DFT results

B2 ZrRu (Pm-3m) was studied in r²SCAN, where its formation enthalpy equals -0.72 eV atom⁻¹. In the lab, it shows a formation enthalpy of -150 kJ/mol, or -0.79 eV/atom (calorimetry).
Within drift-diffusion with capture rates from HSE06-corrected PBE levels and PBE couplings, Te–Al in 3 µm of silicon, doped to 1.5e15 cm⁻³ is found to have a log₁₀ Jd of -21.6 A/cm².